Computed values

rev-vdW-DF2 run on ZnCu2GeS2Te2 [Fmm2], at 4 gigapascals finished: mean atomic volume = 22 Å3/atom
PBEsol run on Ba2As2O7 [Imma] finished: incompressibility = 138 GPa